formula, symmetry, functional, ε′(633 nm), imaginary part of the dielectric function at 633 nm
NiIr₄CuGa₂, P4/mmm, r²SCAN, 1.9, 22
ZrRhPdGa, F-43m, r²SCAN, 6.3, 11
Mg4MoRh5, P4/mmm, r²SCAN, -5.4, 19
SrAu6Ge, R-3m, r²SCAN, -5.6, 20